Calculated properties

Task: estimate the LAK result for an O vacancy in a sandwich of monoclinic HfO2(001) between Ti3AlC(001) electrodes (mixed Al/Hf site (1 Al, 2 Hf), 2.0 Å from the electrode's outermost plane at interface 2, 7.5×10¹³ cm⁻²) (remark: one site in one model; only its sign was checked against measurements).
Answer: electron Schottky barrier shift (positive if the effective work function rises) 0.09 eV

Q: What does r2SCAN give for interstitial H in a stack of monoclinic ZrO2(010) between TiN(001) electrodes with 5.5 extra O per nm² (interface #1, 2.0 Å from the electrode's outermost atomic layer, 9.2×10¹³/cm²) (remark: one site in one model; only its sign was checked against measurements)?
A: The electron Schottky barrier shift (positive if the effective work function rises) is -0.10 eV.

Task: estimate the r2SCAN result for interstitial N in a stack of monoclinic HfO2(010) between TiN(001) electrodes with 7.5 extra O per nm² (in the outermost electrode plane at interface 1, 9.4×10¹³ cm⁻²) (remark: one site in one model; only its sign was checked against measurements).
Answer: electron Schottky barrier shift (positive if the effective work function rises) 0.07 eV

Q: What does r2SCAN give for interstitial C in a stack of orthorhombic Hf0.5Zr0.5O2 between TiN(111) electrodes with 5.6 more O per nm² (interface #1, 1.4 Å from the electrode's outermost atomic layer, 6.3×10¹³/cm²) (remark: one site in one model; the defect moves or rebonds away from this site; the oxide holds a little charge at the Fermi level; only its sign was checked against measurements)?
A: The electron Schottky barrier shift (positive if the effective work function rises) is 0.15 eV.

Task: estimate the LAK result for interstitial F in a stack of amorphous HfO2 and amorphous SiO2 between TiN(001) electrodes with 1.7 more O per nm² (1.8 Å from the electrode's outer plane at interface 1 (with the amorphous HfO2), 8.6×10¹³ per cm²) (remark: one site in one model; includes a wider rearrangement of the stack; only its sign was checked against measurements).
Answer: electron Schottky barrier shift (positive if the effective work function rises) -0.17 eV

Q: What does r2SCAN give for an O vacancy in a stack of monoclinic HfO2(010) sandwiched between Pt(111) electrodes (N = 9.4×10¹³ cm⁻², m-HfO2 site coordinated to 3 Hf, 4.5 Å from the electrode's outermost plane at interface 2) (remark: one site in one model; includes a wider rearrangement of the stack; only its sign was checked against measurements)?
A: The electron Schottky barrier shift (positive if the effective work function rises) is -0.39 eV.

Task: estimate the PBEsol result for W on Zr's site in a stack of orthorhombic Hf0.5Zr0.5O2 between W(001) electrodes with 6.0 more O per nm² (site 2.6 Å from the electrode's outer plane (interface 1), 7 O neighbours, 7.5×10¹³ /cm²) (remark: one site in one model; only its sign was checked against measurements).
Answer: electron Schottky barrier shift (positive if the effective work function rises) -0.09 eV

Q: What does HSE06 give for interstitial oxygen in a stack of amorphous Al2O3 sandwiched between W(110) electrodes (interface #2, 1.5 Å from the electrode's outermost atomic layer, 8.8×10¹³/cm²) (remark: one site in one model; only its sign was checked against measurements)?
A: The electron Schottky barrier shift (positive if the effective work function rises) is 0.18 eV.

Task: estimate the PBEsol result for interstitial H in a stack of amorphous HfO2 between TaN(001) electrodes with 4.8 extra O per nm² (interface 1, 3.2 Å on the electrode side, density per area 8.0×10¹³ cm⁻²) (remark: one site in one model; includes a wider rearrangement of the stack; only its sign was checked against measurements).
Answer: electron Schottky barrier shift (positive if the effective work function rises) 0.03 eV

Q: What does LAK give for H on O's site in a stack of amorphous Al2O3 between Mo(110) electrodes with 6.2 more O per nm² (1.0 Å from the electrode's outer plane at interface 1, at a site bonded to 1 Al + 3 Mo, 8.9×10¹³ per cm²) (remark: one site in one model; only its sign was checked against measurements)?
A: The electron Schottky barrier shift (positive if the effective work function rises) is -0.04 eV.

Q: What does HSE06 give for Mo on Si's site in a stack of amorphous SiO2 between Mo(110) electrodes with 1.8 more O per nm² (site 2.4 Å from the electrode's outer plane (interface 1), 4 O neighbours, 8.9×10¹³ /cm²) (remark: one site in one model; includes another atom's leaving its site; includes a wider rearrangement of the stack; only its sign was checked against measurements)?
A: The electron Schottky barrier shift (positive if the effective work function rises) is 0.31 eV.

Task: estimate the LAK result for V_O defect in a stack of a-Al2O3 sandwiched between Pt(111) electrodes (mixed Al/Pt site (2 Al, 1 Pt), 2.3 Å from the electrode's outermost plane at interface 1, 9.9×10¹³ cm⁻²) (remark: one site in one model; only metastable here; run without spin; only its sign was checked against measurements).
Answer: electron Schottky barrier shift (positive if the effective work function rises) -0.24 eV

Q: What does LAK give for interstitial B in a stack of amorphous SiO2 between Ru(0001) electrodes with 1.1 more O per nm² (1.4 Å from the electrode's outer plane at interface 1, 10.5×10¹³ per cm²) (remark: one site in one model; only its sign was checked against measurements)?
A: The electron Schottky barrier shift (positive if the effective work function rises) is -0.34 eV.

Task: estimate the r2SCAN result for F_O in a-SiO2 between platinum electrodes with (111) surfaces (mixed Pt/Si site (2 Pt, 1 Si), 2.2 Å from the electrode's outermost plane at interface 1, 9.9×10¹³ cm⁻²) (remark: one site in one model; includes a wider rearrangement of the stack; only its sign was checked against measurements).
Answer: electron Schottky barrier shift (positive if the effective work function rises) -0.17 eV

Task: estimate the HSE06 result for an O vacancy in a stack of monoclinic HfO2(010) between Mo(110) electrodes with 5.6 more O per nm² (4.4 Å from the electrode's outer plane at interface 1, in the monoclinic HfO2, at a site bonded to 4 Hf, 9.4×10¹³ per cm²) (remark: one site in one model; only its sign was checked against measurements).
Answer: electron Schottky barrier shift (positive if the effective work function rises) -0.02 eV

Task: estimate the PBEsol result for Y on Al's site in a stack of amorphous Al2O3 between TiN(001) electrodes with 5.2 more O per nm² (3.6 Å from the electrode's outer plane at interface 1, in the amorphous Al2O3, at a site bonded to 1 N + 5 O, 8.6×10¹³ per cm²) (remark: one site in one model; the defect moves or rebonds away from this site; includes a wider rearrangement of the stack; another form of the defect shifts it differently; only its sign was checked against measurements).
Answer: electron Schottky barrier shift (positive if the effective work function rises) -0.93 eV